Simulation summary

PdHgIn4 [P4/mmm, No. 123], cell parameters taken from PdZnIn4; PET-OMat-S (machine-learned potential); stiffness matrix element C44 9.24 GPa; ν_VRH 0.428; longitudinal wave velocity of the polycrystalline aggregate 3.134 km s⁻¹; transverse sound velocity vt of the polycrystalline aggregate 1.112 km s⁻¹; elastic Debye temperature θD 131.2 K
K5AgO2Te [P4/mmm, No. 123]; MACE-MPA-0 (machine-learned potential); stiffness matrix element C44 7.38 GPa; ν_VRH 0.295; longitudinal wave velocity of the polycrystalline aggregate 3.689 km s⁻¹; transverse sound velocity vt of the polycrystalline aggregate 1.988 km s⁻¹; elastic Debye temperature θD 210.4 K
Rh2CoNiAl4 [P4mm, No. 99]; PET-OMat-S (machine-learned potential); stiffness matrix element C44 113.6 GPa; ν_VRH 0.286; longitudinal wave velocity of the polycrystalline aggregate 6.440 km s⁻¹; transverse sound velocity vt of the polycrystalline aggregate 3.528 km s⁻¹; elastic Debye temperature θD 501.8 K
MgZn8 [I4/mmm, No. 139]; PET-OMAD-S (machine-learned potential); stiffness matrix element C44 3.58 GPa; ν_VRH 0.467
Sc4GaC2Sb [P-6m2, No. 187]; PET-OMat-S (machine-learned potential); stiffness matrix element C44 51.20 GPa; ν_VRH 0.221; longitudinal wave velocity of the polycrystalline aggregate 6.062 km s⁻¹; transverse sound velocity vt of the polycrystalline aggregate 3.627 km s⁻¹; elastic Debye temperature θD 457.8 K
MnPd2Pt9 [P4/mmm, No. 123], cell parameters taken from MnCo2Pt9; MACE-MPA-0 (machine-learned potential); stiffness matrix element C44 110.5 GPa; ν_VRH 0.364; longitudinal wave velocity of the polycrystalline aggregate 4.552 km s⁻¹; transverse sound velocity vt of the polycrystalline aggregate 2.106 km s⁻¹; elastic Debye temperature θD 287.2 K
ordered CdS0.5Se0.5 [P3m1, No. 156]; Stillinger-Weber (force field); stiffness matrix element C44 33.44 GPa; ν_VRH 0.240; longitudinal wave velocity of the polycrystalline aggregate 4.448 km s⁻¹; transverse sound velocity vt of the polycrystalline aggregate 2.601 km s⁻¹; elastic Debye temperature θD 289.1 K
Hf2RuPdAs2 [I-42d, No. 122]; PET-MAD-S 1.6 (machine-learned potential); stiffness matrix element C44 56.37 GPa; ν_VRH 0.389; longitudinal wave velocity of the polycrystalline aggregate 4.574 km s⁻¹; transverse sound velocity vt of the polycrystalline aggregate 1.947 km s⁻¹; elastic Debye temperature θD 246.5 K